Formula  Method  Remark  Result
gas-phase reaction Ga(allyl)3 → Ga(allyl)2 + allyl  ωB97M(2)//PBE0-D3(BJ)  not checked against measurements  bond dissociation enthalpy at 298 K 248.3 kJ/mol
surface-bound CH₃CHCH on silicon-terminated NiSi₂(111)  rev-vdW-DF2  -  net Bader charge on the adsorbate -0.65 e; work function change on adsorption (one adsorbate per 1.15 nm²) -0.39 eV; highest harmonic wavenumber of the adsorbate 3026 cm-1